DFT results

Q: What does PBEsol on r2SCAN+rVV10 geometries give for Ruddlesden-Popper Sr₅Ti₄O₁₃ with 2 La_Sr + 2 Na_Sr in a supercell of 2 formula units (lowest-energy configuration found, zero stress, SG P1, ideal RP-cell axes a ≤ b) (remark: not checked against measurements; its symmetry isn't settled)?
A: The average Born effective charge of Na along the a axis is 1.09 e, the average Born effective charge of Na along the b axis is 1.09 e, the Born effective charge along c averaged over all Na ions is 1.56 e, the average Born effective charge of La along the a axis is 4.26 e, the average Born effective charge of La along the b axis is 4.33 e and the Born effective charge along c averaged over all La ions is 3.48 e.